First-principles data

According to HSE06, Cd on Ga's site next to Mn on Ga's site in wurtzite GaN (P63mc) (charge -1, spin 2, about Cs symmetry, nucleus: N with 1 Mn at 1.87 Å, 2 Ga at 1.90 Å and 1 Cd at 2.22 Å, 1.87 Å from the atom with the most spin) has a ¹⁴N Fermi contact hyperfine constant of -1.62 MHz, a ¹⁴N anisotropic hyperfine constant b (A∥ = a + 2b) of -1.96 MHz, a spin density integrated over the atom's Voronoi cell of -0.057 electrons, a site-projected net spin of s character (PAW sphere) of -0.004 electrons and a PAW-sphere p spin population of the atom of -0.063 electrons.